Computed values

Within PBEsol, a sheet of NbS2 (on the lattice of NbSe2) is found to have an E_vac − EF of 6.2 eV. A two-dimensional crystal of LiNiI₄ was studied in AM05, where its E_vac − EF equals 5.3 eV. Within LDA, a two-dimensional crystal of ReTe₂ is found to have an E_vac − EF of 4.0 eV. Within PBE, a two-dimensional crystal of TiSSe (remark: doubtful) is found to have an E_vac − EF of 5.6 eV. A sheet of ZrSnSe4 was studied in LDA, where its E_vac − EF equals 6.0 eV. A two-dimensional crystal of HfTaSSe₃ (+1.6% biaxial strain in its plane) was studied in AM05, where its E_vac − EF equals 4.9 eV. A sheet of WMoTe4 (+0.75% biaxial strain in its plane) was studied in PBEsol, where its E_vac − EF equals 4.5 eV. Within PBEsol, a sheet of WReSe4 is found to have an E_vac − EF of 4.3 eV.